First-principles data

PBEsol+D3(BJ) predicts that Mg substituting for Be (site 2 of 2) in Be2SnSiAs4 (I-4) (1 in 10) (remark: doubtful: it includes the strain energy of another functional's geometry) has a substitution energy of -0.17 eV.
r2SCAN+D3(BJ)-ATM predicts that sulfur substituting for chlorine in a sheet of Y2GeCl2 (site fraction 1/14) (remark: doubtful: it includes the strain energy of another functional's geometry) has a substitution energy of 0.90 eV.